First-principles data

formula & space group & method & result \\
\hline
NaCaPuF6 & P3 & DFT-r2SCAN & E_hull 5 meV/atom; energy of cohesion 5.23 eV/atom; ρ 5.99 g/cm^3; E_form (SOC) -3.915 eV/atom \\
Cs3Bi3PaSe8 & R-3m & r2SCAN+rVV10 & average Cs Bader charge 0.79 e; average Bi Bader charge 1.20 e; average Pa Bader charge 2.09 e; average Se Bader charge -1.01 e \\
Ca2Pt4Zn5 & Fmmm & DFT-r2SCAN & R at λ = 450 nm 52 %; R at λ = 550 nm 57 %; R at λ = 633 nm 63 %; R at λ = 650 nm 64 % \\
tetragonal Mg-Zn-Sn compound Mg6ZnSn & P4/mmm & DFT-r2SCAN & worst-axis ρ0λ 11.6 ×10⁻¹⁶ Ω m² \\
orthorhombic Nb-Al compound NbAl2 & Cmmm & DFT-r2SCAN & R at λ = 450 nm 47 %; R at λ = 550 nm 45 %; R at λ = 633 nm 49 %; R at λ = 650 nm 50 % \\
orthorhombic RaPdF4 (radium palladium fluoride) & Cmc21 & DFT-r2SCAN & average volume per atom 16.9 Å³/atom \\
orthorhombic Cs2LiInSb2 (cesium lithium indium antimonide) & Ibam & r2SCAN+rVV10 & ΔHf -0.67 eV/atom \\
C10H12Cl2CuO6 & C2/c & r2SCAN+rVV10 & ΔHf -0.44 eV/atom \\